Calculated properties

PBEsol run on (001)-oriented orthorhombic CaGa₂Pt surface in Cmcm, 3.5 Å thick finished: DOS within ~0.2 eV of E_F = 0.804 states/eV per atom